## monoclinic BiSb<sub>3</sub>SeS<sub>2</sub>Te<sub>3</sub> [Cm]
MACE-MPA-0+D3(BJ) (machine-learned potential) results
BiSb<sub>3</sub>Se<sub>3</sub>Te<sub>3</sub>–BiSb<sub>3</sub>S<sub>3</sub>Te<sub>3</sub> mixing energy (R3m endmembers as reference): -0.123 meV atom⁻¹